{"formula": "RhCu", "sg": "P4/mmm", "xc": "DFT-PBE", "ΔE_mix vs. Fm-3m Rh and Fm-3m Cu [meV atom⁻¹]": 149.2, "direction-averaged ω_p [eV]": 6.789, "in-plane Drude plasma frequency [eV]": 7.232, "bare c-axis plasma frequency ω_p,c [eV]": 5.802, "direction-averaged ρλ [10⁻¹⁶ Ω m²]": 4.440, "in-plane ρλ product [10⁻¹⁶ Ω m²]": 4.025}